Computed values

zinc-blende CdS [F-43m], interstitial Fe, in the growth that favours it most, with chemical potentials relative to the elements of 0 eV for Fe by r2SCAN with HSE06 band edges (remark: a lower state may be missing; an unsure finite-size correction; not checked against measurements) => E_form at the VBM (q = +3) -1.56 eV